bond-breaking step HCOOH* → CHOH* + oxygen adatom on iridium (211) with a preadsorbed CH2CHCH2 density of 1.8 nm⁻², lateral cell area: 1.09 nm²; r2SCAN+rVV10//rev-vdW-DF2 (remark: the same calculation in rev-vdW-DF2 missed its lab check on clean surfaces' barriers; any barrier to entering the layer is left out); energy of the transition state relative to the gas-phase reactant: -0.53 eV
loss of one H atom from adsorbed Si2H6 to the Mo(110) surface, leaving SiH3SiH2* and H*, at an iodine precoverage of 6.2 atoms per nm², lateral cell area: 1.12 nm²; rev-vdW-DF2 (remark: this method missed its lab check on clean surfaces' barriers; any barrier to entering the layer is left out; the saddle is mainly another motion than the bond's breaking; a reactant or product has no intact minimum); energy of the transition state relative to the gas-phase reactant: -0.24 eV
reaction Ti(N(CH3)2)3(Cp)* → Ti(CH3NCH2)(N(CH3)2)2(Cp)* + H* on Si-terminated C54-TiSi2(111) precovered with 8.8 Cl per nm², lateral cell area: 1.82 nm²; rev-vdW-DF2 (remark: this method missed its lab check on clean surfaces' barriers; the surface itself rearranges; counts from the reactant's rearranged layer; may include a further rebuilding of the surface; any barrier to entering the layer is left out; only an estimate, as no saddle converged); energy of the transition state relative to the gas-phase reactant: -0.44 eV
reaction Ru(acac)2(CO)2* → Ru(acac)2(CO)* + CO* on Ru(0001) precovered with 4.4 C2H5 per nm², 1.59 nm² cell, acac: acetylacetonate; r2SCAN+rVV10//rev-vdW-DF2 (remark: the same calculation in rev-vdW-DF2 missed its lab check on clean surfaces' barriers; the layer rearranges into a higher form than its reference, and a lower one may exist; the search may have missed a lower arrangement of the layer; any barrier to entering the layer is left out); energy of the transition state relative to the gas-phase reactant: -1.67 eV
CH3CH2OH* → CH3CHOH* + H* step on an Rh(111) slab with 2.5 Me-amd per nm² already adsorbed, 1.57 nm² cell, Me-amd: N,N'-dimethylacetamidinate; RPBE//rev-vdW-DF2 (remark: any barrier to entering the layer is left out); energy of the transition state relative to the gas-phase reactant: 1.40 eV